Calculated properties

1. In4ZrS8 (space group R3m): hybrid DFT (HSE06) computed band gap 1.96 eV